crystal; space group; case; method; result
Pd3Zr; No. 221; (111) facet, sites: 2; RPA, on RPBE's structures; "E_ads(H) from the RPA -0.56 eV; ΔE_ads of CO at the RPA level -0.68 eV; RPA relative adsorption energy Ead(H) − Ead(CO) 0.12 eV"
BiInS2; No. 11; (010) facet, sites: 1; the study of adsorption in the RPA (on RPBE's orbitals and r²SCAN+rVV10's structures); E_ads(H) from the RPA 0.84 eV
TiFeP; Pnma; (100) surface, sites: 1; RPA, on RPBE's structures; E_ads(H) from the RPA -1.02 eV
DyNiZn; P-62m; (10-10) surface; RPA, on RPBE's structures; "E_ads(H) from the RPA -0.72 eV; ΔE_ads of CO at the RPA level -2.05 eV; RPA relative adsorption energy Ead(H) − Ead(CO) 1.33 eV"